{"formula": "C6H2PO2F5", "sg": "P21", "case": "O vacancy defect (VO), site 2a at 0.26 0.17 0.03", "xc": "r²SCAN+rVV10 with HSE06 band edges", "ZPL position for electron capture by a center of charge +1 [eV]": 4.53, "relaxation energy E_rel (electron capture, initial charge +1) [eV]": 2.25, "peak photon energy emitted if electron capture by the +1 charge state is radiative [eV]": 2.28, "spectral width of the emission at T = 300 K (e⁻ capture, initial q = +1) [eV]": 0.97}
{"formula": "cuprite (Cu2O)", "case": "Mg-vacancy pair (MgCu–VO)", "xc": "r²SCAN", "remark": "Mg_Cu–v_O(+1) has rearranged away from the named sites; Mg_Cu–v_O(0) has rearranged away from the named sites", "(+1/0) level relative to the valence band maximum [eV]": 0.63}
{"formula": "Sr2LaMg9", "sg": "R-3m", "case": "(10-11) surface plane, top layer a half-occupied layer of La, then Mg", "xc": "r²SCAN", "workfunction [eV]": 2.86}
{"formula": "8H polytype of CdI2", "sg": "P3m1", "xc": "r²SCAN+rVV10", "first-neighbor distance r(Cd–I) [Å]": 2.99}
{"formula": "CaFeF5", "sg": "P21/c", "case": "(001) surface plane, top layer a half-occupied layer of F, then F, Fe, F, F, F, 2 Ca, F, F, F, Fe, F, 2 F and F, from the bulk band edges", "xc": "r²SCAN+U", "electron affinity (EA) [eV]": 4.80}
{"formula": "ZrMn6Ge6", "sg": "P6/mmm", "case": "(0001) surface, ending in Ge over 3 Mn", "xc": "r²SCAN", "workfunction [eV]": 4.65}
{"formula": "Ru0.05Mo0.95S2", "sg": "R3m", "case": "random substitutional alloy", "xc": "r²SCAN+rVV10", "V/N [A^3/atom]": 18.1}
{"formula": "C10H12Br4N2Pb", "sg": "C2/m", "case": "(111) surface plane, top layer Br, then Br and 2 H, from the bulk band edges", "xc": "r²SCAN+rVV10", "electron affinity (EA) [eV]": 5.20}
{"formula": "Hg2ZnS3", "sg": "Cmc21", "case": "Li on Zn's site", "xc": "r²SCAN with HSE06 band edges", "(+1/−1) level relative to the valence band maximum [eV]": 0.31, "(+1/−1) level's depth below the conduction band minimum [eV]": 0.95}
{"formula": "K3Ag2F7", "sg": "Ccce", "case": "(010) surface plane, top layer F, then K", "xc": "r²SCAN", "out-of-plane displacement of outer fluorine atoms (positive away from the slab centre) [Å]": -0.02}
{"formula": "ScTi2N3", "sg": "Immm", "case": "dilute Si solute", "xc": "r²SCAN", "remark": "it replaces Sc", "solution energy referenced to the solute chemical potential at saturation [eV]": 2.35, "misfit volume ΔV [Å³ per solute atom]": -6.0}
{"formula": "TiW", "sg": "Amm2", "case": "neutral Ti vacancy defect (VTi), site 4d at 0 0.23 0.74, Ti-rich", "xc": "r²SCAN", "defect formation enthalpy ΔH_f [eV]": 2.98}
{"formula": "Ca2TiSnSi2O10", "sg": "P-1", "case": "O vacancy defect (VO), site 2i at 0.27 0.39 0.6, in the growth that favours it most", "xc": "r²SCAN with HSE06 band edges", "remark": "further charges may be stable", "defect formation energy at mid-gap [eV]": 0.36}
{"formula": "Al3BC3", "sg": "R-3m", "case": "random substitutional alloy", "xc": "r²SCAN", "remark": "The cell didn't keep the structure that is given, since its atoms lie 0.30 Å (rms) from their sites, so its values are those of a distorted form", "E_f [eV atom⁻¹]": -0.02}
{"formula": "Ba2Si3O8", "sg": "P21/c", "case": "substitutional Al impurity at the Si site (AlSi), site 4e at 0.47 0.68 0.31", "xc": "r²SCAN with HSE06 band edges", "(0/−1) level relative to the valence band maximum [eV]": 1.25, "(0/−1) level's depth below the conduction band minimum [eV]": 5.05}
{"formula": "Ti4VRh3", "sg": "I4/mmm", "case": "(101) surface plane, top layer a half-occupied layer of Rh, then Ti and V and, on the other side, top layer a half-occupied layer of Rh, then Ti, Rh, Ti and Rh", "xc": "r²SCAN", "γ_avg [J/m²]": 2.54, "average isotropic surface stress (positive = tensile) [N/m]": 1.8}
{"formula": "ferroelectric orthorhombic HfO2", "case": "La-Si pair (LaHf–SiHf)", "xc": "HSE06", "metastable (−1/−2) level relative to the valence band maximum [eV]": 5.44, "metastable (−1/−2) level's depth below the conduction band minimum [eV]": 0.64}
{"formula": "HgZnTe2", "sg": "I-42d", "case": "(001) surface plane, top layer Zn (out of HgZn), then 2 Te, from the bulk band edges", "xc": "HSE06", "IP [eV]": 5.27}
{"formula": "Eu2PdH4", "sg": "Pnma", "case": "(100) surface, ending in half a plane of Eu2H2 over Eu, 3 H, Pd, Pd, 3 H, Eu and Eu2H2, from the bulk band edges", "xc": "HSE06", "remark": "The ionisation energy lies outside the usual range, so it may be wrong", "IP [eV]": 2.48}
{"formula": "LaRh0.233Pt0.767", "sg": "Cmcm", "case": "random alloy", "xc": "r²SCAN", "mixing enthalpy [meV atom⁻¹]": -4.4, "mixing enthalpy interaction parameter [eV per shared site]": -0.049, "volumetric mass density [g/cm^3]": 10.42, "volume expansion relative to Vegard's rule [%]": 0.0}
{"formula": "PtSe", "sg": "R-3m", "case": "(0001) surface, ending in Se over Pt", "xc": "r²SCAN+rVV10", "workfunction [eV]": 5.20}
{"formula": "NaZnP", "sg": "P4/nmm", "case": "Zn on P's site", "xc": "HSE06", "(−1/−2) level relative to the valence band maximum [eV]": 1.29, "(−1/−2) level's depth below the conduction band minimum [eV]": 0.48, "(−2/−3) level relative to the valence band maximum [eV]": 1.64, "(−2/−3) level's depth below the conduction band minimum [eV]": 0.12}
{"formula": "C16H8F4N2S2", "sg": "P21/c", "case": "substitutional O impurity at the F site (OF), site 4e at 0.17 0.05 0.11, in equilibrium with the phases into which the crystal would decompose", "xc": "r²SCAN+rVV10 with HSE06 band edges", "E_f(q = +1, E_F = E_VBM) [eV]": 0.83, "E_f(q = 0, E_F = E_VBM) [eV]": 0.81, "E_f(q = -1, E_F = E_VBM) [eV]": 2.64}
{"formula": "SrAuSi3", "sg": "I4mm", "case": "(101) surface plane, top layer a half-occupied layer of Si, then Au", "xc": "r²SCAN", "workfunction [eV]": 4.54}
{"formula": "melilite-type Na2ZnV2O7", "case": "(101) surface plane, top layer O (out of 3 O), then Na, 2 O (out of 3 O) and V", "xc": "r²SCAN", "specific surface energy [J/m²]": 0.43}
{"formula": "2H-AlN", "case": "B-Y pair (BAl–YAl)", "xc": "PBE0", "(+1/0) level relative to the valence band maximum [eV]": 1.26, "(0/−1) level relative to the valence band maximum [eV]": 5.88}
{"formula": "B0.031Ga0.969N", "sg": "F-43m", "case": "random substitutional alloy", "xc": "r²SCAN", "average Ga–N nearest-neighbor distance [Å]": 1.95, "average B–N nearest-neighbor distance [Å]": 1.66}
{"formula": "Ba6SrZr(BO3)6", "sg": "R-3", "case": "substitutional K impurity at the Ba site (KBa)", "xc": "r²SCAN with HSE06 band edges", "remark": "further charges may be stable", "ZPL position for electron capture by a center of charge 0 [eV]": 4.44, "relaxation energy E_rel (electron capture, initial charge 0) [eV]": 1.23, "average phonon energy for electron capture in charge state 0 [meV]": 81, "Huang–Rhys factor S (lower bound, electron capture, q = 0)": 15.2, "classical CC-diagram barrier to nonradiative electron trapping by a defect of charge 0 [eV]": 2.09, "peak photon energy emitted if electron capture by the 0 charge state is radiative [eV]": 3.21}
{"formula": "BaSnS3", "sg": "Pnma", "case": "Sn vacancy defect (VSn), in the growth that favours it most", "xc": "r²SCAN+rVV10 with HSE06 band edges", "E_f(q = +2, E_F = E_VBM) [eV]": -0.10, "E_f(q = 0, E_F = E_VBM) [eV]": 1.63, "E_f(q = -1, E_F = E_VBM) [eV]": 3.38, "E_f(q = -2, E_F = E_VBM) [eV]": 4.61, "E_f(q = -3, E_F = E_VBM) [eV]": 7.03, "E_f(q = -4, E_F = E_VBM) [eV]": 8.63}
{"formula": "CoSn3", "sg": "Cmce", "case": "dilute Hf solute", "xc": "r²SCAN", "remark": "it replaces Sn", "solution energy referenced to the solute chemical potential at saturation [eV]": 0.57, "misfit volume ΔV [Å³ per solute atom]": -7.1}
{"formula": "Ag2Ga2Se3S", "sg": "C2", "case": "(20-1) surface, ending in Se over Ga, from the bulk band edges", "xc": "HSE06", "electron affinity (EA) [eV]": 4.57}
{"formula": "RbGdS2", "sg": "R-3m", "case": "(10-14) surface plane, top layer S, then RbGd, from the bulk band edges", "xc": "HSE06", "IP [eV]": 5.21}